Calculated properties

## tin zinc mercury sulfide (SnZn₂HgS₄) (P4̄2m)
PET-OMat-S (machine-learned potential) results
remark: doubtful: the cell and its end members may not have kept one structure
energy of mixing from SnHg3S4 and SnZn3S4 in the P-43m structure: -4.704 meV/atom